Calculated properties

## Ba2CuO4 (space group I4/mmm), on the lattice of Ba2AgO4
HSE06 results
calculated band gap: 0.00 eV